Computed values

## Hg3ZnTe4 in #121
r2SCAN+rVV10 results
ρ: 7.43 g/cc
energy relative to the most stable decomposition products: 4 meV atom⁻¹
cohesive energy (E_coh): 1.99 eV per atom

## SrCa2Pb4S7 in #12
r2SCAN+rVV10 results
atomic volume: 25.6 Å³ per atom

## FeAsP in #19, (102) facet
r2SCAN meta-GGA results
remark: on (102), nearest to As and Fe
r2SCAN H2(g) dissociative chemisorption barrier: 0.39 eV
E_a(H2* dissociation, r2SCAN): 1.15 eV
r2SCAN TS energy for H2 dissociation relative to the gas-phase molecule and clean surface: 0.39 eV
E_FS(H2 dissociation, adjacent fragments, r²SCAN): -0.53 eV

## RaSiO3 in #15
r2SCAN meta-GGA results
shear elastic modulus: 30 GPa
modulus of elasticity in tension: 77 GPa

## Tm2Hf2O7 in #40
HSE06 hybrid DFT results
formation energy per atom: -3.69 eV per atom

## PrRhS3 in Pnma
r2SCAN meta-GGA results
remark: 4f levels left out
computed band gap: 0.35 eV

## Cs4RbLi4Te4 in #139
r2SCAN+rVV10 results
bulk modulus K: 12 GPa

## Zn2ScGaO5 in P63/mmc
r2SCAN meta-GGA results
formation energy per atom: -2.37 eV per atom